Calculated properties

CCSD(T)//ωB97X-D3(BJ) predicts that GeH(OH) → Ge(OH) + H (gas phase) (remark: not checked against measurements) has a bond dissociation energy at 0 K of 2.88 eV.
ωB97X-D3(BJ) gives gaseous ZnCl(OPh)⁻ (doublet, anion of: chloro(phenoxo)zinc) a Zn-Cl distance of 2.284 Å, a Zn-O distance of 1.935 Å and a Cl-Zn-O angle of 120 degrees.
rev-vdW-DF2 on r2SCAN+rVV10 geometries predicts that the reaction Al-O + H2O → Al-OH + H-O of one molecule with one Al-O bond in HfAl2O5 with an amorphous structure (one reaction site chosen for a low transition state: 1.71 Å bond, attacked Al 4-fold coordinated by O, leaving O linked to 2 Al and 1 Hf, making angles of 123° and 128° with the bond) (remark: not checked against measurements; a learned potential made the glass; other bonds change too; the search is unsure in glasses with a metal) has an energy of the molecule beside the bond before it reacts (relative to the free gas and the empty glass) of -0.31 eV.
rev-vdW-DF2 gives the band of the Si-O stretch of OH bonded to Si (mixed with the motion of the slab's own bonds; the lower in wavenumber of 2 such; one mode per cell) at the reacting site after the step O-H* + Hf(MeCp)2Me(OMe) → O-Hf(MeCp)2(OMe)* + CH4 on hydroxylated α-cristobalite SiO2(101) (single silanols, 4.9 OH/nm²) (1.6 nm² per periodic cell) (remark: the product may have lower forms) a mean length of the stretching bonds of 1.635 Å.
HSE06 ΔSCF on r2SCAN+rVV10 geometries gives a Si atom (bonded to 3 H and N, and to O of the surface) of intact adsorbed trisilylamine on bare α-Al2O3(0001) (coverage 0.73 per nm²) (remark: its lab check passed, but had no case like this; at best metastable, as a reacted form is lower) a core-level Si 2p3/2 binding energy (from the vacuum level of the adsorbate-free surface, calibrated to one measured line) of 107.06 eV.
LDA predicts that wurtzite AlN containing 8.33 at.% boron relative to total cations (relaxed lattice parameters and positions (zero stress), one Al44B4N48 SQS, no configurational averaging) (remark: the same calculation in r2SCAN+rVV10 missed its lab check) has an optical permittivity perpendicular to c of 4.53 and an optical permittivity along c of 4.74.
LAK predicts that NiAs-type LaI (DFT-r2SCAN optimised crystal structure) (remark: the structure isn't fully relaxed; without dispersion, so weakly bound layers or chains may lie too far apart) has a mean Fermi velocity of 4.94 ×10⁵ m/s.
PBEsol gives randomly placed Si atoms on Pt sites in PtSi (space group Pnma) (12.0 per 100 lattice sites, or 24% of the Pt sites) (remark: the perfect host distorts too; part may come from the host's own distortion; the lattice partly rebuilt itself on relaxing; a cell changed shape, which a film might not allow; not fully relaxed) a root-mean-square displacement of the atoms from their lattice sites of 0.41 Å and a largest principal strain against the perfect crystal at equal volume (in any cell, uncertain by up to 2 points) of 6.1 %.
transition-state theory on rev-vdW-DF2//r2SCAN+rVV10 predicts that the reaction O-H* + MoCl5 → O-MoCl4* + HCl at a full inhibitor layer of aniline (bound by aniline + OH* → C6H6N* + H2O; 4.2 per nm²) on Cu2O(100) with a bridging OH density of 5.6 nm⁻², as a model of the native oxide on Cu (supercell area 1.43 nm², p_gas = 10 Pa) (remark: not checked against measurements; the adsorbed precursor is ionized, so this holds only at about one per cell; with estimated vibrations) has a log10 of the net rate per site in s⁻¹, ignoring competing reactions (250 °C) of -15.2, a log10 of the net rate per site in s⁻¹, ignoring competing reactions (400 °C) of -11.8 and a log10 of the net rate per site in s⁻¹, ignoring competing reactions (550 °C) of -9.6.
r2SCAN gives P_Si-Va_Si in CaF2-type NiSi2 (in the energetically most favorable arrangement on its migration route) (remark: not checked against measurements) a relaxation volume of -9.2 Å³.
r2SCAN+rVV10 with HSE06 band edges gives a Ge_Mo center in rhombohedral MoS2 (growth conditions chosen to minimise the dopant's formation energy, chemical potentials of 0 eV (Ge) and -1.77 eV (Mo) referenced to the elements) (remark: not checked against measurements) a formation energy with Fermi level at valence band top (charge 0) of 3.71 eV, a formation energy with Fermi level at valence band top (charge -1) of 4.04 eV, a formation energy with Fermi level at valence band top (charge -2) of 4.83 eV and a formation energy with Fermi level in mid gap of 3.33 eV.
r2SCAN+rVV10 predicts that Zr-doped wurtzite AlN with Zr on 18.8% of cation sites and charge-compensating vacancies on 6.25% of cation sites (relaxed lattice parameters and positions (zero stress), one Al36Zr9N48 SQS, no configurational averaging) has a mean Born effective charge of Al (perpendicular to c) of 2.63 e, a mean Born effective charge of Al (along c) of 2.77 e, a mean Born effective charge of Zr (perpendicular to c) of 3.91 e, a mean Born effective charge of Zr (along c) of 4.51 e, a mean Born effective charge of N (perpendicular to c) of -2.71 e and a mean Born effective charge of N (along c) of -2.92 e.
harmonic transition-state theory on RPBE//rev-vdW-DF2 gives acac* → CH3C(O)CC(CH3)O* + H* on Al/Rh-terminated RhAl(110) (acac: acetylacetonate) a log10 of the forward rate constant in s⁻¹ (200 °C) of 13.0, a log10 of the forward rate constant in s⁻¹ (300 °C) of 13.1, a log10 of the forward rate constant in s⁻¹ (400 °C) of 13.1 and a log10 of the backward rate constant in s⁻¹ (300 °C, per site at unit coverages) of 7.6.
BEEF-vdW on rescaled rev-vdW-DF2 geometries gives Al substituting for one Ru atom in the outermost plane of stepped Ru(10-15) (remark: the same calculation in rev-vdW-DF2 missed its lab check on pure metals) a substitution energy (Al taken from solid Al, Ru returned to solid Ru) of -1.82 eV and a segregation energy (from the like site 3.9 Å deep, negative if this site is favored) of -1.02 eV.
r2SCAN+rVV10 predicts that the reaction [C5H9O2]* + HfCp(NMe2)3 → NMe2* + [C5H9O2]Hf(C5H5)(NMe2)2* (HfCp(NMe2)3 = (cyclopentadienyl)tris(dimethylamido)hafnium) at a full inhibitor layer of pivalic acid (bound by tBuCOOH → C5H9O2* + ½ H2; 3.4 per nm²), less one molecule per cell, on clean Cu(111) (in-plane cell area 1.48 nm²) has a reacting Hf-O distance at the transition state of 2.08 Å, a reacting Hf-N distance at the transition state of 3.42 Å and a reacting N-Cu distance at the transition state of 1.94 Å.
r2SCAN predicts that the bcc Mo(110)/fcc Rh(111) interface (layers listed bottom to top, 9:11 commensurate supercell, up to 2.2% strain, close-packed directions misaligned by 5° between successive crystals) (remark: an idealized interface) has a net Bader charge per area of the lower Mo of 4.4 e/nm² and a net Bader charge per area of the upper Rh of -4.4 e/nm².
r2SCAN gives the 12 O atoms (those within 4 Å of the defect) at an O vacancy holding one H (charge +1; as H on metal; the missing O was bonded to 1 In and 2 Zn; nearest metals Zn at 1.8 Å, Zn at 1.9 Å, In at 2.8 Å, Zn at 2.8 Å and Zn at 3.3 Å) in a-In–Ga–Zn–O with cation ratio In:Ga:Zn = 1:1:2 (remark: not checked against measurements; a learned potential made the glass; without the cell's charged background, about 0.2 eV higher per unit of positive charge) a mean initial-state O 1s binding-energy shift (relative to the same atoms without the defect) of 0.15 eV.
RPBE at r2SCAN's lattice gives B_C-F_i in 4H-SiC (4H polytype, charge 0, Cs symmetry, local vibrational mode: the 2nd highest of 2, in a phonon gap) (remark: its lab check passed, but had no case like this) a harmonic wavenumber of 659 cm-1.
r2SCAN-D4//ωB97X-D3(BJ) gives the gas-phase ion-pair formation e⁻ + Ge(NMe2)4 → Ge(NMe2)3⁺ + NMe2⁻ + e⁻ (remark: not checked against measurements) a thermochemical threshold energy at 0 K of 8.03 eV.
r2SCAN-D4//ωB97X-D3(BJ) gives dissociative ionization of gaseous GaHF into GaH + F⁺ + 2 e⁻ by electron impact (remark: not checked against measurements) a thermochemical threshold energy at 0 K of 21.78 eV.
r2SCAN+rVV10 on rev-vdW-DF2 geometries predicts that an ordered monolayer of the thiol C4H10S (R-SH → RS* + ½ H2, R = butyl) on clean Co(0001) (5.44 × 10¹⁴ molecules/cm², 2 per cell) (remark: this kind of calculation missed its lab check; such changes were mostly too negative) has a change in work function on coating of -1.69 eV.
PBE0-D3(BJ) predicts that the gas-phase reaction Ga(NiPr2)3 → Ga(NHiPr)(NiPr2)2 + propene (remark: not checked against measurements) has a reaction enthalpy at 298 K of 51.8 kJ/mol and a reaction entropy at 298 K and 1 bar of 211 J/(mol K).
optB88-vdW//rev-vdW-DF2 predicts that the elementary step Ni(CH3CH(CH3)NCHCHNC(CH3)CH3)* ⟶ Ni* + CH3CH(CH3)NCHCHNC(CH3)CH3* on Al/Ni-terminated NiAl(110) (remark: this method puts whole depositions too far uphill) has a reaction energy (each species adsorbed separately) of 0.36 eV.
HSE06 on r2SCAN geometries predicts that a Ga atom (bonded to 4 O; 3.11 Å from the defect) at an O vacancy holding one H (charge +1; as H on metal; the missing O was bonded to 2 Ga and 1 Zn; nearest metals Zn at 1.9 Å, Ga at 2.1 Å, Ga at 2.2 Å, Ga at 3.2 Å and Zn at 3.2 Å) in amorphous gallium-zinc oxide (1:1 Ga:Zn) (remark: such values missed their lab check; a learned potential made the glass) has a quadrupole coupling C_Q of ⁷¹Ga of 18.7 MHz.
optB88-vdW//r2SCAN+rVV10 predicts that the reaction [C4H10O3Si]H* + MoO2Cl2 → [C4H10O3Si]MoOCl2(OH)* at a full inhibitor layer of butyltrihydroxysilane (bound by Si(nBu)(OH)3 → SiC4H11O3* + ½ H2; 5.6 per nm²) on pristine TiN(100) (in-plane cell area 1.78 nm²) (remark: not checked against measurements) has a reaction energy (from the separated reactants to the adsorbed products) of 2.02 eV.
PBEsol predicts that interstitial H at the coincidence interface of Si-terminated CoSi2(111) with Ta-terminated WC-type TaN(0001) (one solute atom per 0.86 nm², matched at 7:12 surface cells, rotated by 10.9°, TaN strained by -2.2% and -2.2%) (remark: the same calculation in r2SCAN missed its lab check; an idealized interface, with no sites tried inside the TaN; the conductor would break within itself first) has a Rice-Wang change in the work of separation per solute atom (negative if embrittling) (solute on the TaN fracture surface) of -0.95 eV.
optB88-vdW//PBE0-D3(BJ) gives the gas-phase reaction SiH3CH3 → SiH2CH3 + H (remark: not checked against measurements) a reaction enthalpy at 298 K of 378.7 kJ/mol.
LDA gives charge-compensated Ga-doped tetragonal ZrO2 (P42/nmc) with Ga on 12.5% of cation sites and vacancies on 3.12% of O sites (lattice-matched to the polar phase's (111) plane under +2% biaxial strain, own minimum-energy orientation, cation disorder from a single Zr28Ga4O62 SQS) (remark: not checked against measurements; the tetragonal cell is distorted, and is tetragonal only on average) a shortest edge of the pseudocubic cell of 5.058 Å, a middle edge of the pseudocubic cell of 5.063 Å and a longest edge of the pseudocubic cell of 5.162 Å.
r2SCAN on r2SCAN+rVV10 geometries predicts that a surface Rh atom (bonded to 9 Rh, and to Cl of the adsorbate; level with the adsorbate-free surface's top heavy atom; one of 3 alike) beside reacted ClF3 (split into Cl (on Rh) and 3 × F (on Rh)) on bare Rh(111) (coverage 1.01 per nm²) (remark: other products may be lower) has a Bader charge of Rh (ground state) of 0.09 e, a Bader charge of Rh (with the core hole, counting its charge) of -0.04 e and a range of the initial-state Rh 3d5/2 shifts over the like atoms (highest less lowest) of 0.12 eV.
ωB97M-V//ωB97X-D3(BJ) predicts that dissociative electron attachment to gas-phase AlHI yielding AlI⁻ + H (remark: not checked against measurements) has a thermochemical threshold energy at 0 K of 1.07 eV.
LAK on r2SCAN geometries gives an O atom (bonded to 1 In, 1 Ga and 1 Zn; 2.74 Å from the defect) at interstitial H (charge -1; as a hydroxyl; nearest metals Ga at 2.4 Å, In at 2.6 Å, Ga at 2.7 Å, Zn at 2.8 Å and In at 3.3 Å) in amorphous InGaZnO4 (remark: such values missed their lab check; a learned potential made the glass; it may ionize in a larger cell; metals trap two of the electrons, and in HSE06 such forms are almost never as stable as charge +1) a quadrupole coupling C_Q of ¹⁷O of 5.61 MHz.
r2SCAN predicts that a-In-Ga-Zn-O (In:Ga:Zn = 4:2:3) containing an H_i defect (charge state -1, present as –OH, cation shell of O: Ga (1.95 Å), Zn (2.26 Å), In (2.35 Å), second O neighbor of H at 1.54 Å) (remark: a learned potential made the glass; this method's wavenumbers just missed their lab check) has a harmonic O-H stretch wavenumber of 2624 cm-1, a O-H bond length of 1.022 Å and a Bader charge of H of 0.61 e.